Calculations on FeHfTa4O13 in Amm2 with GGA-PBE yield a largest atomic moment of 3.33 μB, a magnetisation of 0.00 T, a size of the spin polarisation at Fermi level of 0.0 % and a lead of parallel spins over the best other order of -27 meV per magnetic atom. Calculations on K2LiCrF6 in Fm-3m with r2SCAN+U yield a largest atomic moment of 2.40 μB, a magnetisation of 0.00 T and a lead of parallel spins over the best other order of 0.0 meV per magnetic atom. With GGA-PBE, we obtain for CrPSe in P213 a largest atomic moment of 2.70 μB, a magnetisation of 0.66 T and a lead of parallel spins over the best other order of 80 meV per magnetic atom. With r²SCAN, we obtain for KNi4Te2Se2 in I4/mmm a largest atomic moment of 0.75 μB, a magnetisation of 0.00 T, a size of the spin polarisation at Fermi level of 0.0 % and a lead of parallel spins over the best other order of -6 meV per magnetic atom.